First-principles data

compound, case, method, remark, E_form from bulk monoclinic P21/c and free molecular H2O at 0 K [meV per cation], "relative energy of the parent bulk polymorph, referenced to bulk monoclinic P21/c [meV per cation]"
vacuum-separated Hf0.5Zr0.5O2 (201) slab containing 8 cation planes and constructed from the antipolar orthorhombic structure (space group Pbca), "indexed on a 10.0 × 5.2 × 5.1 Å cell, Hf and Zr in alternate planes, with 6 H2O taken up on each face per 75 Å² cell", r²SCAN+rVV10, not checked against measurements, 4.4, 21.6
freestanding nanosheet of polar Pmn2_1-phase HfO2 with (010) faces and 6 cation layers, "indexed on a 3.4 × 5.1 × 3.8 Å cell, with 2 H2O taken up on each face per 26 Å² cell", HSE06 on r²SCAN+rVV10 geometries, not checked against measurements, 173.2, 135.6